ScAl<sub>3</sub>Ga<sub>4</sub>S<sub>12</sub> in R3
functional: DFT-LDA
remark: doubtful: it includes the strain energy of another functional's geometry
excess enthalpy over a mechanical mixture of R3c ScGaS<sub>3</sub> and R3c AlGaS<sub>3</sub>: 5.158 meV atom⁻¹